DFT results

- encounter complex for gas-phase conversion of GaH2(CH3) and BH3 into GaH3 and BH2CH3 by ligand exchange, spin multiplicity 1: ωB97X-D3(BJ) Ga-C distance (bond that the reaction breaks) 1.95 Å, Ga-C Mayer bond order (bond that the reaction breaks) 1.09, B-H distance (bond that the reaction breaks) 1.29 Å, B-H Mayer bond order (bond that the reaction breaks) 0.53, Ga-H distance (bond that the reaction forms) 1.79 Å, Ga-H Mayer bond order (bond that the reaction forms) 0.42
- monoclinic hafnium dioxide (space group No. 14), point defect Te_O, charge +1, spin 1/2, on the O site with 3 Hf at a mean 2.08 Å, about C1 symmetry, nucleus: O with 3 Hf at 2.09 to 2.34 Å, 2.43 Å from the atom with the most spin: PBEsol on HSE06 geometries (remark: this charge is never the stable one) isotropic ¹⁷O hyperfine coupling a -39.6 MHz, axial ¹⁷O hyperfine coupling b (A∥ = a + 2b) -20.8 MHz, quadrupole coupling eQVzz/h of ¹⁷O 1.68 MHz, net spin on the atom (in its Voronoi cell) 0.135 electrons
- reaction Mo(CH2CHCH2)Cp(CO)2* → Mo(CH2CCH2)Cp(CO)2* + H* on Mo(321) precovered with 10.8 NH per nm², slab area 1.67 × 10⁻¹⁴ cm² per cell: r²SCAN+rVV10//rev-vdW-DF2 (remark: the same calculation in rev-vdW-DF2 missed its lab check on clean surfaces' barriers; the clean surface was searched harder than the layer; it binds differently on the clean surface) energy of the transition state less that on the clean surface, both relative to the gas 5.88 eV
- boron phosphide (space group No. 216), [110] tensile deformation with full transverse and shear relaxation: PBEsol (remark: the same calculation in r2SCAN missed its lab check; in r2SCAN an instability sets in before the peak) ideal tensile strength (first peak of the true stress) 43.4 GPa
- OH-covered bixbyite In2O3(111), bridging OH site density 3.4 per nm², reaction O-H* + In(EtCp) → O-In* + EtCpH (first ligand exchange), slab model with a 1.78 nm² lateral cell: r²SCAN+rVV10 (remark: this method missed its lab check on barriers; a higher saddle may lie on the way) activation barrier (from the adsorbed state) 1.36 eV, transition-state energy (relative to the separated reactants) -0.31 eV, reverse barrier (from the adsorbed products) 0.14 eV, overall barrier (largest rise from any state to a later one, desorption included) 1.94 eV
- post-reactive complex in the gas-phase reaction of Rh(CH3O)F5 with CH3OH to give Rh(CH3O)2F4 and HF, doublet spin state: PW6B95-D3(BJ)//ωB97X-D3(BJ) (remark: not checked against measurements; spin-contaminated; a ground state's spin is unsure) enthalpy at 298 K relative to the separated reactants -151.5 kJ/mol
- Si-C bond breaking by acid hydrolysis (H3O⁺, aqueous) in the Si(OH)3-CH3 cluster model of a low-dielectric-constant organosilicate, 1 further explicit water, etchant at 1 mol/L, dissociative path: r²SCAN-D4/SMD//B3LYP-D4 (remark: this method missed its lab check; the change with temperature is unreliable; with so few waters the barrier may be far off) log10 of the Eyring rate per bond in s⁻¹ (80 °C, 1 mol/L of etchant) -10.1, log10 of the Eyring rate per bond in s⁻¹ (160 °C, 1 mol/L of etchant) -7.2
- a-InZnO (In:Zn = 2:1), In atom (with a share of the trapped electrons; neighbours O at 2.13, 2.17 and 2.25 Å; nearest metal Zn at 2.65 Å; 4.25 Å from the defect) at interstitial H (charge -1; as a hydroxyl; nearest metals Zn at 2.4 Å, Zn at 2.5 Å, Zn at 2.5 Å, Zn at 2.6 Å and In at 3.0 Å): HSE06 on r²SCAN geometries (remark: such values missed their lab check, which had only other elements; a learned potential made the glass; it may ionize in a larger cell; metals trap two of the electrons, and in HSE06 such forms are almost never as stable as charge +1; the sign means little, as η is near 1) quadrupole coupling C_Q of ¹¹⁵In 289 MHz, field-gradient asymmetry η 0.97
- N on O's site near the interface of amorphous HfO2 on amorphous InGaZn4O7, 6.7 Å into the amorphous InGaZn4O7 from interface 1: HISS (remark: one site in one model; one charge is only metastable; the glass itself may hold the carrier; includes a wider rearrangement of the stack; an unsure charge correction; its depth differs with its charge; the same calculation in HSE06 missed its lab check) transition level above valence band of amorphous InGaZn4O7 (+4/+3) 3.91 eV
- reactant complex of the gas-phase protolysis Cu(P(CH3)3)(acac) + CH3OH → Cu(P(CH3)3)(CH3O) + Hacac, singlet; Hacac: acetylacetone (enol), acac: acetylacetonate: ωB97X-D3(BJ) entropy at 298 K and 1 bar relative to the separated reactants -153.0 J/(mol K), total Hirshfeld charge on the first reactant's atoms 0.06 e
- indium(III) nitride, point defect B_In, charge state +1, 1 unpaired electron, off-centre B, no phonon scattering by free carriers, 1×10^20 cm^-3 defects, averaged over crystal directions: HSE06 (partly with r²SCAN force constants) + T-matrix and Boltzmann transport (remark: the same calculation in r2SCAN missed its lab check on dopants that give free carriers; the defect's scattering is probably a little low; leaves out scattering by the defect's spin or reorientation; from a small supercell, whose images affect the defect strongly) reduction of the lattice thermal conductivity at 300 K 62 %, added thermal resistivity at 300 K 12 m K/kW
- titanium disilicide (space group No. 70), randomly distributed substitutional V on Ti sites, 9% of Ti sites, equivalent to 2.9 per 100 total lattice sites, no thermal vibrations, isotropic average: LDA + Kubo-Greenwood on PBEsol geometries (remark: the extrapolation to zero broadening is over 20% unsure; may be somewhat high, as the method gives the perfect crystal a resistivity too) residual resistivity 8.5 μΩ cm, residual resistivity per defect concentration 3.0 μΩ cm per % of sites
- Ru (space group Fm-3m), under a constant hydrostatic pressure of 4 GPa, in tension along [111], other stresses relaxed, stress and strain counted from the hydrostatic state: RPBE (remark: past the first instability in r2SCAN) true tensile stress (at 5% tensile strain) 24.5 GPa, true tensile stress (at 7.5% tensile strain) 33.4 GPa, true tensile stress (at 10% tensile strain) 40.2 GPa, true tensile stress (at 12.5% tensile strain) 44.9 GPa, true tensile stress (at 15% tensile strain) 47.8 GPa, true tensile stress (at 17.5% tensile strain) 49.2 GPa
- non-crystalline In–Ga–Zn oxide with [In]:[Ga]:[Zn] = 1:3:6, Zn atom (bonded to 4 O; 2.05 Å from the defect) at an O vacancy with one H 4.0 Å away (charge -1; as H on metal; the missing O was bonded to 2 Ga and 2 Zn; the metals nearest to the vacant site are Ga at 1.3 Å, Zn at 1.8 Å, Zn at 2.0 Å, Zn at 3.1 Å and Ga at 3.6 Å): r2SCAN (remark: such values missed their lab check; a learned potential made the glass; metals trap two of the electrons, and in HSE06 such forms are almost never as stable as charge +1; includes a lasting rearrangement of the glass; the sign means little, as η is near 1) quadrupole coupling C_Q of ⁶⁷Zn 19.5 MHz, field-gradient asymmetry η 0.93
- 4H-silicon carbide (space group No. 186), As_Si–Mg_Si center, 4H polytype, charge +1, spin 1, on the hexagonal site of Si and the quasi-cubic site of Si, about Cs symmetry, nucleus: Si with 4 C at 1.85 to 1.88 Å, 1.85 Å from the atom with the most spin, mean of 2 alike: DD-PBE0 on HSE06 geometries net spin on the atom (in its Voronoi cell) 0.005 electrons
- GaN(0001), with three Cl for every four top Ga atoms, reaction GaBr* + Cl* + HBr(g) → GaBr2* + HCl(g) at a top Ga atom (originally bonded to 3 N and 2 Cl), 1.05 nm² cell: ωB97M-V//r²SCAN+rVV10 (remark: not checked against measurements; the polar slab has an unscreened field) reaction energy of the ligand's uptake -0.04 eV